First-principles data

r2SCAN+rVV10 predicts that a surface O atom (bonded to 3 Mo, and to Al of the adsorbate; 0.2 Å above the adsorbate-free surface's top heavy atom; one of 2 alike) beside reacted AlMe2(OiPr) (split into C4H10AlO (on Mo and O) and CH3 (on Mo)) on Mo(110)-(2×1)-O (θ = 1/2, 3-fold hollow sites) (surface coverage 0.89 nm⁻²) (remark: other products may be lower) has a shortest O–Mo bond of 2.06 Å, a longest O-Mo bond distance of 2.37 Å and a distance from surface O to the bonded Al atom of the adsorbate of 1.81 Å. DD-PBE0 predicts that one added water molecule (whole or as two hydroxyls) in amorphous In-Zn oxide (In:Zn = 5:1) (mean over sites beside voids, Fermi level at the conduction band minimum, against water vapour) (remark: a learned potential made the glass; not checked against measurements, and a related check on crystals missed; without dispersion) has a formation energy (charge 0, as two hydroxyls) of -1.18 eV and a formation energy (charge 0, as a whole molecule) of -0.46 eV. HSE06 predicts that Cu at the Pb position (Cu$_{\mathrm{Pb}}$) in Pb$_2$ZrTiO$_6$ (space group R3m) (substitutional site 3a, coordination number 9 with O ligands, mean bond length at the site 2.77 Å) (remark: this charge state isn't settled) has a closest copper–oxygen distance, charge state -3 of 2.15 Å and a displacement of Cu from the lattice site in charge state -3 of 1.24 Å. ωB97M-V//ωB97X-D3(BJ) predicts that MoO$_2$Br⁻ formation by electron attachment to gas-phase MoO$_2$Br$_2$ with loss of a neutral bromine atom (remark: not checked against measurements; unsure, as CCSD(T) disagrees; a ground state's spin is unsure) has a thermochemical threshold E$_{th}$(0 K) of 0.74 eV.